According to r2SCAN, CaScTaIr2 [I-4m2] has a plasma frequency of 2.89 eV, a rms Fermi velocity of 3.05 ×10⁵ m/s, a resistivity times mean free path of 21.0 ×10⁻¹⁶ Ω m², a lowest plasma frequency of 2.67 eV, a highest plasma frequency of 3.29 eV and a resistivity times mean free path along best axis of 16.1 ×10⁻¹⁶ Ω m². At the r2SCAN level, MnIrPtGa [I-4m2] shows an electrons per atom (filled shells, Ga 4s) of 1.2, a band centre from the Fermi level (filled shells, Ga 4s) of -7.91 eV, an electrons per atom (filled shells, Ga 4p) of 2.4 and a band centre from the Fermi level (filled shells, Ga 4p) of -4.73 eV. According to r2SCAN, KNbO3 [Amm2] has a gap slope with pressure of -42.3 meV/GPa, a calculated gap slope with log volume of 5.08 eV, a calculated least direct gap slope with log volume of 6.02 eV and a hydrostatic bulk modulus of 120 GPa. When KNbO3 (Amm2) is measured, the bulk modulus is 143 GPa (orthorhombic, 300 K, isothermal, Murnaghan fit up to 12 GPa, X-ray diffraction under pressure). According to r2SCAN, Au2S [Pn-3m] has a distance to the next valence band of 0.00 eV.